Calculated properties

We ran LDA on Nb2Ni (Fmmm) (Fmm2 order) (remark: doubtful: it includes the strain energy of another functional's geometry) and found that its energy difference ΔE with respect to the Fmmm ordered configuration is 0.010 meV atom⁻¹. We ran PET-OMat-S (machine-learned potential) on Au6 Ga1 Zn1 (Pmmm) (remark: doubtful: it relaxed to a cell whose proportions differ from the given one's by over 8%) and found that its energy difference ΔE with respect to the Fmmm ordered configuration is -0.267 meV atom⁻¹. When Li3 Np1 S4 (Pmmm) is calculated with MACE-MPA-0 (machine-learned potential), the energy difference ΔE with respect to the Fmmm ordered configuration is 80.16 meV atom⁻¹. We ran MACE-MPA-0 (machine-learned potential) on In3 Pb1 Ru2 (Pmmm) and found that its energy difference ΔE with respect to the Fmmm ordered configuration is -4.829 meV atom⁻¹.